Computed values

Sr2IrCuO6 in I4/m by SevenNet-0 (machine-learned potential) (remark: not the ground state; doubtful: it relaxed to a cell whose proportions differ from the given one's by over 8%) → GH 37.50 GPa, Hill-averaged Young's modulus 100.3 GPa, elastic constant C11 167.2 GPa, elastic constant C12 78.00 GPa, elastic constant C13 80.32 GPa, elastic constant C33 122.8 GPa
alpha-NiMoO4 in C2/m, Ta substituting for Mo (site 1 of 2), 1 in 4 by HSE06 (remark: doubtful: it includes the strain energy of another functional's geometry) → substitution energy -0.49 eV
tetragonal Ta3W2 in I4/mmm, Nb atom occupying a W lattice site, 1/10 substitution by r²SCAN → density of states N(E) averaged over approximately EF ± 0.4 eV 0.933 states/eV per atom
orthorhombic B6N5P in Pmm2, neutral P vacancy defect, 48-atom simulation cell, with respect to the elemental phases by r2SCAN+D3(BJ) (remark: doubtful: it includes the strain energy of another functional's geometry) → ΔEf 1.02 eV
tetragonal Co3NiSi8 in P4/mmm by MS-B86bl → density of states N(E) averaged over approximately EF ± 0.4 eV 0.269 states/eV per atom
cubic AuSb in Fm-3m by r²SCAN → atomic volume 23.1 A^3/atom
HfMoSi in P-62m, (10-10) surface, 18.2 Å film by GGA-PBEsol → density of states N(E) averaged over approximately EF ± 0.2 eV 0.891 states/eV per atom
monoclinic PdNi2Sn4 (001) surface in C2/m, slab thickness = 10.1 Å by GGA-PBEsol → E_vac − EF 4.36 eV